| Formula | Symmetry | Method | Remark | Formation energy [eV per atom] |
|---|---|---|---|---|
| cubic ZrAu₂Al | Fm-3m, cubic | DFT-HSE06 | doubtful: it includes the strain energy of another functional's geometry | -0.58 |